Crystal, Symmetry, Method, Remark, Result
W2Ni3Si, No. 194, r2SCAN, -, cell volume per atom 12.0 Å^3/atom
K2Sm2PaSe6, C2/m, r2SCAN+rVV10 shifted to the HSE06 gap, 4f levels left out, "calculated E_onset − E_g 0.05 eV; direct-transition absorption onset at α = 10 × 10⁴ cm⁻¹ 4.27 eV; direct-transition absorption coefficient α(589 nm) 1.4 per μm; ideal solar cell efficiency η (thickness L = 0.5 μm, direct absorption) 16.0 %"
YTiSb, No. 139, r2SCAN, -, main component V_zz of the EFG tensor at Y -3.15 ×10²¹ V/m²; EFG asymmetry parameter η at the Y site 0.20; main component V_zz of the EFG tensor at Ti -2.88 ×10²¹ V/m²; EFG asymmetry parameter η at the Ti site 0.20; unsigned quadrupole coupling constant (QCC) of Ti 17.2 MHz; highest Ti NQR frequency 3.67 MHz
InSn2Bi, No. 225, r2SCAN+rVV10, -, partial DOS of In 5s states at E_F per eV and In atom 0.16; partial DOS of In 5p states at E_F per eV and In atom 0.52; partial DOS of Sn 5s states at E_F per eV and Sn atom 0.11; partial DOS of Sn 5p states at E_F per eV and Sn atom 0.61; partial DOS of Bi 6s states at E_F per eV and Bi atom 0.055; partial DOS of Bi 6p states at E_F per eV and Bi atom 0.58